{"formula": "Nd2CuGa3(112) surface", "sg": "#44", "xc": "PBEsol", "surface energy [J/m²]": 1.1}
{"formula": "wadeite-type Rb2TiSi3O9(10-10) surface", "xc": "r2SCAN", "surface energy [J/m²]": 0.9}
{"formula": "Sc6TaTe7I7", "sg": "#147", "xc": "r2SCAN+D4", "remark": "the magnetic order is undecided", "net moment [μB per atom]": 0.1}
{"formula": "Ba2ZnNiO5", "sg": "#38", "xc": "r2SCAN+U", "volume [Å³ per atom]": 15}
{"formula": "Ba4Be3SiO6N2", "sg": "#5", "xc": "r2SCAN+rVV10", "volume [Å³ per atom]": 13}
{"formula": "Tl2CuVSe4", "sg": "#70", "xc": "DD-r2SCANH with spin-orbit coupling", "excess of the least direct gap over the band gap by DD-r2SCANH [eV]": 0.15}
{"formula": "Ir4B3", "sg": "#71", "xc": "r2SCAN", "volume [Å³ per atom]": 12}
{"formula": "Ni2ZrSb", "sg": "#51", "xc": "r2SCAN", "calculated band gap [eV]": 0.0}